formula; space group; system; functional; remark; result
thortveitite-type Sc2Ge2O7; -; substitutional tungsten impurity at the scandium site, 1 in 8; PBEsol; doubtful: two programs disagree under PBEsol; largest single-site spin moment (m_max) 1.441 Bohr magnetons
Ta5W6Mo; Immm; -; PBEsol; -; atomic volume 16 A^3/atom
Ag2HgSnSe2Te2; C2, no. 5; substitutional manganese impurity at the silver site, 1 in 8; r²SCAN; -; substitution energy -0.7 eV
Ba5Mg4In4; P-1, no. 2; neutral vacancy on the barium sublattice (4-fold site), 26-atom cell; r2SCAN+SOC; -; density of electronic states g(E) within roughly 0.4 eV on either side of the Fermi level 0.747 states/eV per atom
Ba2GeAs2; P21/c; Si substituting for As (site 2 of 2), 1 in 16; LDA; doubtful: it includes the strain energy of another functional's geometry; substitution energy 2.0 eV
Ga4AlP2As3; P1; neutral Ga vacancy (site 3 of 4), 30-atom cell; LAK; doubtful: the moment doesn't fit the electron count, so bands are partly filled on this k-mesh; "theoretical maximum gap around the Fermi energy 1.268 eV; theoretical energy gap between occupied and unoccupied states 0.000 eV"
NbWMoSe6; Cm, no. 8; substitutional bismuth impurity at the selenium site (site 3 of 6), 1 in 18; r2SCAN+D3(BJ); -; substitution energy 2.3 eV
Mg3La; -; (0001) thin film, about 8 Å thick; PBEsol; doubtful; density of electronic states g(E) within roughly 0.2 eV on either side of the Fermi level 0.898 states/eV per atom
Pu3Al; P4mm; In substituting for Al, 1 in 8; r²SCAN; -; "density of electronic states g(E) within roughly 0.4 eV on either side of the Fermi level 1.524 states/eV per atom; spin polarization near the Fermi level 0.60 %; total spin moment per cell 0.306 Bohr magnetons; largest single-site spin moment (m_max) 4.610 Bohr magnetons"
cotunnite (PbCl2); Pnma, no. 62; substitutional gallium impurity at the lead site, 1 in 8; PBEsol; -; "total spin moment per cell 1 Bohr magnetons; largest single-site spin moment (m_max) 0.267 Bohr magnetons"
(100) ordered Hg0.2Zn0.8Te surface; Imm2, no. 44; 4.3 Å film; HSE06; -; E_vac − E_CBM 3.0 eV
ordered CsLaS0.5Se1.5; P3m1, no. 156; substitutional arsenic impurity at the selenium site (site 2 of 3), 16.7% As; r²SCAN; -; total spin moment per cell 1 Bohr magnetons